Computed values

When ZnAuSc (No. 187) is calculated with r²SCAN, the electric field gradient V_zz at Au is 36.7 ×10²¹ V/m² and the (V_xx − V_yy)/V_zz at the Au site is 0.00.
When Ga2AuNi2 (No. 127) is calculated with r²SCAN, the electric field gradient V_zz at Au is -3.43 ×10²¹ V/m² and the (V_xx − V_yy)/V_zz at the Au site is 0.00.